Computed values

1. cubic double perovskite AlO6Sr2Ta, manganese substitutional on tantalum, 1 in 4: DFT (PBEsol) substitution energy 6.22 eV
2. hexagonal FeHfPd6 (space group No. 194), gold substitutional on palladium (site 2 of 2), 1 in 24: PET-OMat-S (machine-learned potential) substitution energy 0.26 eV
3. SeS (space group P212121), Cl substituting for Se (site 2 of 2), 1 in 16: rVV10 substitution energy 0.14 eV
4. tetragonal ordered Mg0.2Hg0.4Zn0.4Se (space group No. 119), indium substitutional on zinc, 1 in 10: r2SCAN+rVV10 (remark: doubtful: it includes the strain energy of another functional's geometry) substitution energy 0.86 eV
5. orthorhombic BaCaSb2Zn (space group No. 36), tellurium substitutional on antimony (8-fold site), 1 in 12: DFT (PBEsol) (remark: doubtful) substitution energy -0.54 eV
6. tetragonal CuGeTi (space group No. 139), bismuth substitutional on germanium, 1 in 18: MACE-MPA-0 (machine-learned potential) substitution energy 1.88 eV
7. SrPt2CuSi2 (space group P-3m1), Pb substituting for Si, 1 in 8: SOGGA (remark: doubtful: it includes the strain energy of another functional's geometry) substitution energy 1.63 eV
8. hexagonal ordered W0.8Mo0.2N (space group No. 187), bismuth substitutional on tungsten (site 1 of 2), 1 in 16: r2SCAN meta-GGA (remark: doubtful) substitution energy -0.01 eV
9. orthorhombic C3GeSi4 (space group No. 31), phosphorus substitutional on carbon (site 1 of 3), 1 in 12: DFT-LDA (remark: doubtful: it includes the strain energy of another functional's geometry) substitution energy 1.43 eV
10. MgY4Ga3 (space group P4/mmm), Ag substituting for Mg, 1 in 4: DFT-LDA (remark: doubtful: it includes the strain energy of another functional's geometry) substitution energy -0.63 eV
11. hexagonal AuBaMg (space group No. 187), potassium substitutional on barium, 1 in 8: vdW-DF3-opt2 (remark: doubtful: it includes the strain energy of another functional's geometry) substitution energy 0.74 eV
12. monoclinic BBaSe4Y (space group No. 11), lanthanum substitutional on barium, 1 in 8: r2SCAN+D3(BJ)-ATM+SOC (remark: doubtful: it includes the strain energy of another functional's geometry) substitution energy 1.33 eV
13. tetragonal Mg4SrY3 (space group No. 123), silver substitutional on magnesium, 1 in 16: r2SCAN meta-GGA substitution energy -0.29 eV
14. fergusonite YNbO4 (space group C2/c), Bi substituting for Y, 1 in 4: DFT (PBEsol) substitution energy 6.54 eV
15. tetragonal InLaSc (space group No. 129), cadmium substitutional on indium, 1 in 8: DFT-LDA (remark: doubtful: it includes the strain energy of another functional's geometry) substitution energy 0.67 eV
16. CGaTa2 MAX phase, bismuth substitutional on tantalum, 1 in 16: r2SCAN meta-GGA substitution energy 5.50 eV
17. rhombohedral ordered Cd0.8Zn0.2O (space group No. 160), copper substitutional on zinc, 1 in 4: vdW-DF-cx (remark: doubtful: it includes the strain energy of another functional's geometry) substitution energy 2.65 eV
18. SiO2 (space group C2/m), Br substituting for O (site 4 of 8), 1 in 24: DFT (PBEsol) substitution energy 5.73 eV
19. monazite-type BiPO4 (space group P21/c), Mo substituting for P, 1 in 4: r2SCAN+rVV10 substitution energy 2.85 eV
20. tetragonal AgRh2Se4 (space group No. 141), iodine substitutional on selenium, 1 in 16: HSE06 hybrid DFT substitution energy 0.03 eV
21. A15 SnV3, titanium substitutional on vanadium, 1 in 24: MACE-MPA-0 (machine-learned potential) substitution energy -0.45 eV
22. Ba4In2O (space group I41/amd), Bi substituting for In, 1 in 8: PET-OMAD-S (machine-learned potential) substitution energy -1.09 eV
23. antifluorite Mg2Ge (space group Fm-3m), Bi substituting for Mg, 1 in 32: DFT (PBEsol) (remark: doubtful) substitution energy 1.57 eV
24. cubic Nb4O12Sr3 (space group No. 204), tungsten substitutional on niobium, 1 in 8: r2SCAN meta-GGA (remark: doubtful) substitution energy 2.37 eV